r²SCAN predicts that Hf$_{5}$ZnSb$_{3}$ (No. 193) has a net magnetization of 0.00 μB per atom.